* Mg5TiO10B2 in Pmc2_1, No. 26: r2SCAN B–O nearest-neighbor distance 1.35 Å, Mg–O nearest-neighbor distance 1.86 Å, Ti–O nearest-neighbor distance 1.94 Å